Calculated properties

Q: What does DFT (r2SCAN) give for magnesium substituting for hafnium complexed with tantalum substituting for hafnium in polar orthorhombic hafnium(IV) oxide (Pca21) (remark: the host may rearrange around Mg_Hf–Ta_Hf(+2); a lower state of Mg_Hf–Ta_Hf(+2) may be missing; the host may rearrange around Mg_Hf(+1))?
A: The binding energy (positive if they attract) (Mg_Hf(+1) + Ta_Hf(+1) → Mg_Hf–Ta_Hf(+2)) is 0.49 eV.

Task: estimate the hybrid DFT (HSE06) result for a vacancy of Zr next to interstitial H in monoclinic ZrO2 (P21/c) (remark: the host may rearrange around v_Zr–H_i(+1); the host may rearrange around v_Zr(0); v_Zr can rearrange into a lower defect).
Answer: binding energy (positive if they attract) (Fermi level at the host's own trapped hole's level) 1.07 eV

Task: estimate the hybrid DFT (HSE06) result for Al on Zr's site next to Sc on Hf's site in HfZrO4 (Pc) (an ordered alloy) (remark: the host may rearrange around Al_Zr–Sc_Hf(0); Al_Zr–Sc_Hf can rearrange into a lower defect).
Answer: binding energy (positive if they attract) (between neutral defects) 1.20 eV

Q: What does DFT (r2SCAN) give for Zr on Al's site next to interstitial H in α-Al2O3 (R-3c)?
A: The binding energy (positive if they attract) (Zr_Al(+1) + H_i(+1) → Zr_Al–H_i(+2)) is -0.29 eV, the binding energy (positive if they attract) (Zr_Al(+1) + H_i(-1) → Zr_Al–H_i(0)) is 2.26 eV, the binding energy (positive if they attract) (Zr_Al(0) + H_i(-1) → Zr_Al–H_i(-1)) is 1.42 eV and the binding energy (positive if they attract) (Zr_Al(-1) + H_i(-1) → Zr_Al–H_i(-2)) is 0.78 eV.